Calculated properties

Crystal	Space group	Case	Theory	Remark	Formation energy per atom [eV atom⁻¹]	expt.
NaLaHf2O6	I-42m	-	MACE-MPA-0+D3(BJ) (machine-learned potential)	-	-3.5	-
Ca4HfO6	R-3c	-	SevenNet-0 (machine-learned potential)	-	-3.1	-
AlPO4	I-4	-	DFT (PBEsol)	doubtful: it includes the strain energy of another functional's geometry	-2.7	AlPO4 (phase not stated): formation enthalpy -1733.8 kJ/mol, or -2.9949 eV/atom (single crystal, 298 K)
AlGa2In3Sb6	P3m1	P3m1 ordering, 25% unlike pairs	PBEsol+D3(BJ)	doubtful: it includes the strain energy of another functional's geometry	0.0	-
NbTaSrBa3S9	P3m1	-	DFT (PBEsol)	-	-1.5	-
Pt4GeSi3	Pm	-	r2SCAN meta-GGA	doubtful: it includes the strain energy of another functional's geometry	-0.6	-
AuSbS2	C2/m	-	DFT (PBE)	-	0.0	-
SiO2	P6322	-	SevenNet-0 (machine-learned potential)	-	-2.8	SiO2 (low quartz (α-quartz), P3121): formation enthalpy -910.9 kJ/mol, or -3.147 eV/atom (298 K)
NbTaO5	I4mm	-	rSCAN	doubtful: it includes the strain energy of another functional's geometry	-2.9	-
cubic TiPbO3	Pm-3m	optimized from Pm-3m input geometry	DFT-LDA	-	-2.6	TiPbO3 (macedonite, P4mm): formation enthalpy -1198.7 kJ/mol, or -2.4847 eV/atom (298.15 K)
InScSe3	P3m1	-	PBE+D3(BJ)	-	-0.9	-
Ti5AlSiC3	R3m	-	vdW-DF-C09	-	-0.9	-
K2TlFeF6	Fm-3m	-	PBE+U	-	-2.7	-
CaMgAsBr	Pmm2	-	PBE+SOC	-	-1.1	-
SnMg2GeO6	R3	-	r2SCAN meta-GGA	doubtful: it includes the strain energy of another functional's geometry	-2.3	-
Pb3V2O7	I4/mmm	-	DFT (PBEsol)	-	-1.8	-
NbRuSr2O6	P4/mmm	-	SevenNet-0 (machine-learned potential)	-	-2.4	-
tetragonal SnK2Br6	-	-	DFT (PBE)	-	-1.3	SnK2Br6 (phase not stated): formation enthalpy -1218 kJ/mol, or -1.4026 eV/atom (298 K)
Sn2NiAg5	Pm	-	DFT (PBEsol)	-	0.0	-
GaInSeTe	P-3m1	-	optB88-vdW	-	-0.4	-
AlScAs2	I41/amd	-	r2SCAN meta-GGA	doubtful: it includes the strain energy of another functional's geometry	-0.8	-
Pb6Sn2Se5Te3	Pm	-	rVV10	-	-0.5	-
L12 AuCu3	Pm-3m	-	AM05	-	0.0	formation enthalpy -26.8 kJ/mol (L12)
Si4GeSn3	Cmm2	-	vdW-DF-C09	doubtful: it includes the strain energy of another functional's geometry	0.1	-